First-principles data

Within DFT-r2SCAN, Ru2Al3 (I4/mmm) (+2% uniaxial strain along [100]) is found to have an average DOS within approximately ±0.2 eV of the Fermi level of 0.242 states/eV per atom, an E_strain of 4.419 meV/atom and a longitudinal stress in uniaxial tension (+) or compression (−) of 5.262 GPa.
cubic Zn3CuTe4 (P-43m) was studied in PBEsol+D3(BJ), where its average DOS within approximately ±0.2 eV of the Fermi level equals 0.499 states/eV per atom.
rhombohedral ScLaSe2 (R3m) (cell parameters taken from YScSe2) was studied in DFT-r2SCAN, where its average DOS within approximately ±0.2 eV of the Fermi level equals 0.339 states/eV per atom, its mean Fermi velocity ⟨vF⟩ equals 3.508 10⁵ m/s, its Drude plasma energy ħω_p averaged over directions equals 2.406 eV, its orientationally averaged ρλ figure of merit equals 36.89 10⁻¹⁶ Ω m², its basal-plane ρλ equals 32.15 10⁻¹⁶ Ω m² and its (ρλ)_c equals 52.35 10⁻¹⁶ Ω m².
Within r2SCAN+SOC, antiperovskite InSc3N (-3.6% strain applied along the [110] axis) is found to have an average DOS within approximately ±0.2 eV of the Fermi level of 0.462 states/eV per atom, an E_strain of 16.40 meV/atom and a longitudinal stress in uniaxial tension (+) or compression (−) of -8.521 GPa.